Simulation summary

crystal; symmetry; case; theory; remark; result
alpha-quartz SiO2; P3221; interstitial Ge, in the lowest form on its migration path; HSE06; not checked against measurements; "trace of the relaxation volume tensor for q = +2, E_F at the VBM 11.3 Å^3; relaxation volume of the defect with charge +2, electron chemical potential at the CBM 45.0 Å^3"
CuAl2; I4/mcm; Co on Al's site; r2SCAN; it's magnetic in only some functionals; "Ω_rel (supercell size: 192 sites) -6.1 Å^3; nearest defect atom–Al distance 2.46 Å; off-centre displacement of the Co defect atom from its site 0.18 Å; Bader charge of the Co defect atom -0.49 e; Co defect site moment along the supercell's total magnetic moment 1.55 μ_B"
diamond (carbon); -; substitutional S impurity, ground-state configuration in each charge state; r2SCAN; -; "trace of the relaxation volume tensor for q = +1, E_F at the VBM 8.2 Å^3; relaxation volume of the defect with charge +1, electron chemical potential at the CBM 9.1 Å^3; rate of change of the formation energy with equibiaxial tensile strain in (001), charge +1, Fermi level at the top of the valence band -414 meV/%; strain sensitivity of the defect formation energy under [110] uniaxial tensile stress, signed minimum over orientations (q = +1, Fermi level at VBM) -227 meV/%; formation energy change per unit tensile strain under [110] uniaxial stress, highest value over orientations, q = +1, E_F at the valence band maximum -181 meV/%"
o-hafnium(IV) oxide; Pca2_1; H interstitial paired with the H interstitial, ground-state configuration in each charge state; r2SCAN; not checked against measurements; "trace of the relaxation volume tensor for q = -2, E_F at the VBM 6.9 Å^3; relaxation volume of the defect with charge -2, electron chemical potential at the CBM 3.3 Å^3; rate of change of the formation energy with equibiaxial tensile strain in (001), charge -2, Fermi level at the top of the valence band -47 meV/%; slope of defect formation energy vs. tensile strain, uniaxial stress along [100], charge -2, Fermi level at the valence band edge 64 meV/%"
theta-aluminum(III) oxide; -; vacant O site paired with Si replacing Al, ground-state configuration in each charge state; DD-r2SCAN; not checked against measurements; "trace of the relaxation volume tensor for q = +1, E_F at the VBM -3.2 Å^3; relaxation volume of the defect with charge +1, electron chemical potential at the CBM 4.1 Å^3; rate of change of the formation energy with equibiaxial tensile strain in (001), charge +1, Fermi level at the top of the valence band 70 meV/%; slope of defect formation energy vs. tensile strain, uniaxial stress along [100], charge +1, Fermi level at the valence band edge -56 meV/%"
aluminium nitride; -; Ni interstitial, in the energetically most favorable arrangement on its migration route; PBEsol; not checked against measurements; relaxation volume in charge state 0 10.7 Å^3
beta-gallium sesquioxide; -; Y replacing Ga, ground-state configuration in each charge state; DD-r2SCAN; not checked against measurements; "relaxation volume in charge state 0 12.9 Å^3; formation energy sensitivity to equibiaxial tensile strain in the (001) plane for the defect with charge 0, ∂E_form/∂ε -250 meV/%; ∂E_form/∂ε for [100] uniaxial loading with free lateral relaxation, tensile strain positive, charge 0 -51 meV/%"
β-trisilicon tetranitride; -; O replacing N, ground-state configuration in each charge state; DD-r2SCAN; "a doubtful state; not checked against measurements"; "trace of the relaxation volume tensor for q = -1, E_F at the VBM 1.7 Å^3; relaxation volume of the defect with charge -1, electron chemical potential at the CBM -0.5 Å^3; rate of change of the formation energy with equibiaxial tensile strain in (001), charge -1, Fermi level at the top of the valence band -125 meV/%; strain sensitivity of the defect formation energy under [100] uniaxial tensile stress, signed minimum over orientations (q = -1, Fermi level at VBM) -81 meV/%; formation energy change per unit tensile strain under [100] uniaxial stress, highest value over orientations, q = -1, E_F at the valence band maximum 30 meV/%"